Calculated properties

When ZnCuIr$_{2}$ [P4mm] (-0.75% uniaxial strain along [100]) is calculated with r²SCAN+rVV10, the density of states within about 0.2 eV of the Fermi level is 0.656 states/eV per atom, the mean Fermi velocity is 3.862 10⁵ m/s, the energy relative to the unstrained cell is 0.680 meV/atom and the uniaxial stress, positive in tension is -2.217 GPa.
We ran r2SCAN meta-GGA on Zn$_{2}$SnCdTe$_{4}$ [C2/m] (+2% biaxial strain in the (010) plane) and found that its volume is 27.1 Å³/atom.
When Na$_{4}$Cs$_{4}$PoTe$_{3}$ [I4mm] is calculated with SCAN+rVV10, the mean electron mass is 0.23 m_e.
When Al$_{4}$P$_{3}$N [R3m] is calculated with DFT (PBEsol), the volume is 17.8 Å³/atom.
We ran DFT (PBEsol) on AgBSe$_{2}$ [I$\bar{4}$2d] (remark: doubtful: the cell is unstable against strain in DFT) and found that its elastic constant C11 is 125.7 GPa, its elastic constant C12 is 75.13 GPa, its elastic constant C13 is 71.71 GPa, its elastic constant C33 is 90.27 GPa and its elastic constant C44 is -21.31 GPa.
When Ga$_{2}$Ti$_{6}$N [P$\bar{3}$m1] is calculated with r2SCAN meta-GGA, the density of states within about 0.2 eV of the Fermi level is 0.940 states/eV per atom.
We ran PET-OMAD-S+D3(BJ) (machine-learned potential) on ordered In$_{0.25}$Ga$_{0.25}$Al$_{0.5}$Sb [P$\bar{4}$m2] (at 2 GPa) and found that its volume is 28.2 Å³/atom.
We ran rVV10 on Pt$_{2}$HfSSe$_{5}$ [P3m1] and found that its lowest optical phonon at the zone centre (negative if imaginary) is 22.22 cm⁻¹.
When Mo2RhNi [P4/mmm] is calculated with HSE06 hybrid DFT, the calculated band gap is 0.00 eV.
When SnNi$_{3}$ [P6$_{3}$/mmc] (+0.8% biaxial strain in the (10-10) plane) is calculated with r2SCAN meta-GGA (remark: without LO-TO splitting), the top optical phonon is 262 cm-1.
When Sn$_{2}$Mg [R32] is calculated with HSE06 hybrid DFT (remark: doubtful), the density of states within about 0.2 eV of the Fermi level is 0.462 states/eV per atom.
When CdZnIn4O8 [R3m] (+0.8% biaxial strain in the (0001) plane) is calculated with HSE06 hybrid DFT, the lattice constant a is 6.499 Å, the lattice constant c is 15.33 Å, the density is 6.797 g/cm³, the mean distance to the nearest neighbour is 2.120 Å, the shortest distance from In to its first shell of neighbours is 2.097 Å and the longest distance from In to its first shell of neighbours is 2.226 Å.